Pb₂CdI₆ [No. 162], at a pressure of 6 GPa by PBEsol+D3 → atomic volume 31.4 Å³/atom
Ti₃Pb [No. 63] by r²SCAN → atomic volume 18.4 Å³/atom
CdGa4P4Se [R3m], -0.5% uniaxial strain along [0001] by PBEsol → calculated bandgap energy 1.21 eV
In₂PbI₆ [No. 146] by PBEsol → atomic volume 40.2 Å³/atom
RbKZn2Bi2 [P-3m1], on the lattice of RbKZn2Sb2 by PBEsol → average nearest-neighbor distance 2.974 Å, average Bi-site bond length (3 nearest neighbors) 2.606 Å
CuPSe [No. 62] by PBEsol → density of electronic states g(E) within roughly 0.4 eV on either side of the Fermi level 0.215 states/eV per atom
MgZn₄O₅ [No. 166] by SevenNet-0 (machine-learned potential) (remark: without LO-TO splitting) → maximum zone-center phonon frequency (no LO-TO splitting) 557 cm-1
NiAs-type TiSe [P63/mmc], -1% biaxial strain in the (11-20) plane by LDA → density of electronic states g(E) within roughly 0.2 eV on either side of the Fermi level 0.686 states/eV per atom, mean carrier speed at the Fermi energy 2.306 10⁵ m/s, E(ε) − E(0) 2.522 meV atom⁻¹, average in-plane normal stress (+ tensile, − compressive) -2.547 GPa